Calculated properties

Compound & Space group & Functional & Remark & Result \\
\hline
ZrPtS4 & C2/m & BEEF-vdW & doubtful: it relaxed to a cell whose proportions differ from the given one's by over 8% & calculated bandgap energy 0.92 eV \\
MgZn$_{5}$CdS$_{7}$ & Cm, monoclinic & LMBJ & - & calculated minimum direct energy gap 3.555 eV \\
β-TiIr & Pm-3m, cubic & r²SCAN & - & E$_{form}$ -0.84 eV per atom \\
Cu$_{2}$ZnSnS$_{2}$Se$_{2}$ & Fmm2, orthorhombic & rev-vdW-DF2 & doubtful: it includes the strain energy of another functional's geometry & E$_{form}$ -0.46 eV per atom \\